Within DFT (PBEsol), the Ag-W compound AgW3 [Fm-3m, cubic] (on the lattice of FeW3) is found to have a density of states within about 0.2 eV of the Fermi level of 1.085 states/eV per atom and a mean Fermi velocity of 2.664 10⁵ m/s.
Within DFT-LDA, the calcium titanium bromide CaTiBr5 [C2/c, monoclinic] (remark: doubtful: it includes the strain energy of another functional's geometry) is found to have a formation energy of -1.75 eV per atom.
Within DFT-LDA, C20H17N3O3 [P1, triclinic] (remark: doubtful) is found to have an electron effective mass of 4.59 electron masses.
the lithium cobalt oxide Li4Co7O16 [P21, monoclinic] was studied in DFT (r2SCAN), where its elastic Debye temperature equals 560.2 K.